Zn2SSe [P-4m2, tetragonal], (110) biaxial strain, ε = -1.5% by PBE+D3(BJ) -> calculated band gap 1.6 eV
LiPtCu [Imma, orthorhombic] by DFT (PBE) -> density 9.644 g/cm³, average nearest-neighbor distance 2.625 Å, a 4.865 Å, b 5.313 Å, cell parameter along the c axis 7.076 Å, mean Pt-site bond distance (CN = 12) 2.746 Å
MgCdZn4O6 [Cm, monoclinic] by SevenNet-l3i5 (machine-learned potential) -> bulk elastic modulus 120 GPa
VSnS4 [Cmmm, orthorhombic] by MACE-MPA-0 (machine-learned potential) -> volume 21 Å³/atom
InGaAl2P4 [P-4m2, tetragonal] by AM05 -> volume 22 Å³/atom
kappa-Al2O3 by DFT (PBEsol) (remark: doubtful) -> orientationally averaged effective hole mass (harmonic average) 4.573 m₀
PtZnSn8 [C222, orthorhombic] by PET-OMat-S (machine-learned potential) (remark: without LO-TO splitting) -> highest optical phonon frequency at Γ 151 1/cm
B2 IrAl [Pm-3m] by DFT (PBEsol) (remark: doubtful: the smearing may have much effect on the result) -> modulus of rigidity (Hill average) 98.78 GPa, VRH-averaged elastic modulus E 261.5 GPa, elastic constant C11 327.1 GPa, elastic constant C12 207.4 GPa, polycrystalline Poisson's ratio ν (Hill average) 0.324, polycrystalline longitudinal sound velocity 5.276 km s⁻¹
Ga3Sn [Cm, monoclinic] by DFT (PBEsol) -> calculated band gap 0.0 eV
RbPbI2Br [P4/mmm, tetragonal] by DFT (r2SCAN) -> conduction-band effective mass 0.17 m₀
marcasite FeTe2 [Pnnm], +2% uniaxial strain along [010] by DFT (PBE) -> min. optical phonon freq. at Γ (imag. as negative) 109.3 1/cm
NiFe [Pmmn, orthorhombic] by LAK -> near-Fermi-level density of states (DOS, window half-width ≈ 0.4 eV) 0.660 states/eV per atom, spin polarisation near the Fermi level -63.89 %, largest atomic spin magnetic moment 2.912 μB; vs measured: Fe0.5Ni0.5 (alloy, Fm-3m): ordered moment = 2.54 μB (single crystal, for Fe, 300 K, disordered, neutron scattering)
ZnSe [P4/nmm] by PBE0 -> calculated smallest direct gap 2.956 eV; vs measured: ZnSe (F-43m): band gap = 2.7 eV (bulk)
TiTaNbC3 [I4mm, tetragonal] by DFT (PBE) -> near-Fermi-level density of states (DOS, window half-width ≈ 0.2 eV) 0.319 states/eV per atom
Rb2RuHgF6 [Fm-3m, cubic] by DFT (PBEsol) -> E_form -2.0 eV/atom
ScCu2InO4 [C2/m], -3% biaxial strain in the (001) plane by DFT (PBE) -> calculated smallest direct gap 1.415 eV